Mn3Fe2CrO8 (space group R3m) / r²SCAN+U / ΔE_f: -1.9 eV per atom
Lu2Ni2In (space group Cmmm) / r2SCAN / shear modulus μ: 43.8 GPa / Young's modulus E: 113 GPa
Li3InCl6 (space group Fmmm) / r2SCAN / density ρ: 2.73 g/cm³ / decomposition energy ΔE_d (compound minus competing phases): 12 meV/atom / atomization energy per atom: 3.28 eV per atom
Rb2CuAuCl6 (space group I4/mmm) / HSEsol / ΔE_f: -1.2 eV per atom